At the r2SCAN+rVV10 level, LaI2F [I4/m] shows an energy of formation of -2.6 eV/atom. According to r²SCAN, V2Cd2C [P-3m1] (remark: the magnetic order is undecided) has a largest atomic moment of 0.12 μB, a magnetisation of 0.05 T, a size of the spin polarisation at Fermi level of 26 % and a lead of parallel spins over the best other order of 2 meV per magnetic atom. At the PBEsol level, the (112) surface of Sc4ZrN5 [I4/mmm] shows a surface energy of 1.8 J/m2. According to r²SCAN, Al2InO6Sc [P21/m] has a calculated band gap of 4.5 eV. According to r2SCAN+rVV10, the (100) surface of PbSe4Sr3 [I4/mmm] has a surface energy of 0.5 J/m2. At the r²SCAN level, the (001) surface of Be2Ni5Ta [P4/mmm] (no spin) shows a surface energy of 2.5 J/m2. According to r²SCAN, the (112) surface of MnSiTa [Pnma] has a work function of 4.5 eV. At the r²SCAN level, the hydrogen interstitial in Hf5Pt18Zr4 [F-43m] (remark: in a cell of 27 atoms) shows a binding energy of one added H atom of 0.75 eV and a volume that one added H atom takes up of 2.6 Å³. At the r2SCAN+rVV10 level, SbSn [Cmcm] shows an energy of formation of 0.1 eV/atom. According to r2SCAN+U, Tl2Cr3O12 [P21/c] has a density of 4.56 g/cm³ and an energy above competing phases of 19 meV/atom. According to PBE0, Bi2Cl5Lu3O5 [P21/m] has a calculated band gap of 5.4 eV. According to r2SCAN+rVV10, the (20-1) surface of Ag2STe2 [C2/m] has a surface energy of 0.3 J/m2. At the HSE06 level, Bi3FeO12Sr2 [P-31m] shows a largest atomic moment of 2.64 μB, a magnetisation of 0.00 T and a lead of parallel spins over the best other order of -2 meV per magnetic atom. At the r²SCAN level, Al4O9Zn3 [R3m] shows an electronic permittivity by r2SCAN of 3.40. At the r2SCAN+rVV10 level, the (100) surface of Ga2Ra2Se5 [Pbca] shows a surface energy of 0.5 J/m2. At the r²SCAN level, BiCu3Hf4 [I4/mmm] shows a volume of 20 Å³/atom. According to r²SCAN, the (130) surface of NaGdPd14S16 [C2] has a surface energy of 0.9 J/m2. At the r2SCAN+rVV10 level, Cs2SrTa2O7 [I4/mmm] shows a net moment of 0.0 μB/atom. At the r²SCAN level, AgCdCuSe4Si [I-4] shows a binding energy of a hydrogen-like donor of 14.9 meV, an orbital radius of a hydrogen-like donor of 45.9 Å and a static permittivity that screens a point charge of 10.5. According to the study of adsorption in HSE06+D4 (starting from r2SCAN's structures), the (0001) surface of C4Hg2Ta3Zr2 [P-3m1] has an adsorption energy of O by HSE06+D4 of 1.99 eV. At the r²SCAN level, Be2MgTe5Zn2 [I-4m2] shows an energy of formation of -0.6 eV/atom. According to r²SCAN, Co3Fe2Pd6Sn [P4/mmm] has a bulk modulus of 181 GPa. According to r2SCAN+rVV10, S5TeW3 [Cm] has a density of 7.91 g/cm³, an energy above competing phases of 24 meV/atom and a cohesive energy of 5.52 eV/atom. According to r2SCAN+rVV10, the (221) surface of Pt2NiAl [P4/mmm] has a surface energy of 2.4 J/m2. At the r²SCAN level, Fe3Mn3PSi2 [P-62m] shows a density of 6.58 g/cm³, an energy above competing phases of -16 meV/atom, a cohesive energy of 4.48 eV/atom and a states at Fermi level of 0.42 per eV per atom. According to r²SCAN, CoHoSn [Pnma] (remark: 4f moments left out) has a net moment of 0.0 μB/atom. According to TASK, LaY3Hf2Ta2N10 [Pm] has a calculated excess of the least direct gap over the band gap in TASK of 0.23 eV. At the r²SCAN level, Cu4Pt5Ti [Cmmm] shows a bulk modulus of 215 GPa. At the r²SCAN level, ordered Na0.5Li0.5MgSbO4 [I-4] shows a density of 4.50 g/cm³ and a cohesive energy of 4.52 eV/atom. According to r2SCAN+rVV10, Bi2Pd [Pa-3] has a net moment of 0.0 μB/atom. At the r2SCAN, against HSE06's band edges level, the argon interstitial in monoclinic double perovskite NbO6Sr2Y shows a defect's donor level, below the conduction-band bottom of 2.94 eV and a defect's deepest level, from the nearer band edge of 1.95 eV. At the r²SCAN level, LaPtGa2 [Cmcm] shows a net moment of 0.0 μB/atom.